Calculated properties

optB88-vdW run on Ta₃RuN₄ [P3̄m1] finished: D(E) averaged from about 0.2 eV below to about 0.2 eV above E_F = 0.538 states/eV per atom
SOGGA11 run on cubic inverse perovskite Ca₃GeO (remark: doubtful) finished: lowest optical phonon frequency at Γ (imaginary shown as negative) = 107.7 1/cm